## α-cristobalite SiO2(101) with 4.9 single silanols per nm², band of the bend of OH bonded to Hf (mixed with the torsion of OH bonded to Si; one mode per cell) at the reacting site after the step Hf-O-H* + TiCl4 → Hf-O-TiCl3* + HCl (earlier: HfCl4 binds at O-H and loses Cl as HCl, then H2O replaces the grafted group's Cl with OH, releasing HCl (three times)), 1.6 nm² cell
r²SCAN+rVV10 results
remark: such values missed their lab check in r2SCAN+rVV10; the product may have lower forms
band position (harmonic approximation): 465 cm⁻¹
harmonic frequency ω of the deuterated analog (D for H): 357 cm⁻¹